Calculated properties

With rMS-RPBEl, we obtain for CdBeSeTe in #25 (ε_[001] = +1%, uniaxial) a calculated band-gap energy of 1.2 eV.

With r2SCAN+D3(BJ), we obtain for Bi$_2$S$_2$Te in #12 (ε_[100] = -1.5%, uniaxial) a softest optical mode frequency at q = 0 (negative if unstable) of 44.39 cm⁻¹.

With PET-OMat-S (machine-learned potential), we obtain for B$_5$N$_2$P$_2$As in #119 a bulk modulus K of 191 GPa.

With DFT-r2SCAN, we obtain for CoIrZrMg in #216 an a of 6.279 Å, a crystallographic density D$_x$ of 9.840 g/cm^3 and an average nearest-neighbour interatomic distance of 2.719 Å.